second transition state in the aqueous cleavage of the B-O bond of B(OH)2-OSi(OH)3 (a cluster model of borosilicate glass) by HF2⁻, 4 further explicit waters, etchant at 1 mol/L, associative path; at this point: B-O breaks and H transfer by B3LYP-D4/C-PCM → B-O distance (bond to the leaving group) 1.994 Å, magnitude of the imaginary frequency 201 cm-1
transition state in the aqueous cleavage of the B-O bond of [BF3-OSiH3]⁻ (a cluster model of borosilicate glass) by water, 3 further explicit waters, in pure water, direct path with no adduct; at this point: B-O forms and B-O breaks by B3LYP-D4/C-PCM → B-O distance (bond to the leaving group) 2.573 Å, magnitude of the imaginary frequency 244 cm-1, B-O distance (forming bond) 2.253 Å, angle between the forming bond and the bond to the leaving group 179 degrees
fourth transition state in the aqueous cleavage of the B-O bond of B(OH)2-OSi(OH)3 (a cluster model of borosilicate glass) by HF, 1 further explicit water, etchant at 1 mol/L, associative path; at this point: B-O breaks by B3LYP-D4/C-PCM → B-O distance (bond to the leaving group) 1.925 Å, magnitude of the imaginary frequency 187 cm-1
an intermediate of the gas-phase ligand exchange HfH2(CH3O)2 + BH3 → HfH3(CH3O) + BH2OCH3, singlet, with both the old and the new bonds by ωB97X-D3(BJ) → B-O distance (bond that the reaction forms) 1.51 Å, B-O Mayer bond order (bond that the reaction forms) 0.79